- ordered Hf0.5Ti0.5S2 [P21/m, No. 11]: MACE-MPA-0 (machine-learned potential) G_VRH 31.46 GPa, polycrystalline Young's modulus (Hill) 82.48 GPa, νH 0.311, polycrystalline longitudinal sound velocity 4.725 km s⁻¹, shear sound speed (polycrystalline) 2.477 km s⁻¹, θD^el 308.4 K
- FePtNi3 [I4mm, No. 107]: EAM (force field) G_VRH 44.14 GPa, polycrystalline Young's modulus (Hill) 121.5 GPa, C11 243.1 GPa, C12 117.9 GPa, C13 161.4 GPa, C33 158.3 GPa
- ordered CuIn0.5Ga0.5O2 [P-6m2, No. 187]: r2SCAN+D4 G_VRH 46.97 GPa, polycrystalline Young's modulus (Hill) 128.0 GPa, C11 205.1 GPa, C12 93.77 GPa, C13 113.8 GPa
- Zn2HgS2Te [P3m1, No. 156], on the lattice of Cd2HgS2Te: PET-OMAD-S (machine-learned potential) G_VRH 14.78 GPa, polycrystalline Young's modulus (Hill) 36.94 GPa, C11 36.73 GPa, C12 14.31 GPa, C13 14.06 GPa, C33 71.00 GPa